Simulation summary

Li atom inserted into amorphous Ta75Si25, largest-void insertion with ionic relaxation, mean of the per-site values by r2SCAN (remark: not checked against measurements; a learned potential made the glass) -> incorporation energy with respect to bulk Li 1.42 eV
Ta4N5 in I4/m, Ta-site Cr by r2SCAN (remark: not checked against measurements) -> heat of solution of chromium (references: bulk Cr and bulk Ta) 1.15 eV
single Mg interstitial in amorphous SiOₓ, x = 1.75, defect charge +1, EF at mid-gap, mean over cells (lowest-energy site in each) by PBEsol on r²SCAN geometries (remark: not checked against measurements; the glass is a bond-switching model) -> incorporation energy with respect to bulk Mg 1.39 eV, E_sol vs. isolated Mg atom -0.32 eV
ZrSi2 in Cmcm, interstitial Li by RPBE on r²SCAN geometries (remark: not checked against measurements) -> heat of solution of Li from bulk lithium 0.90 eV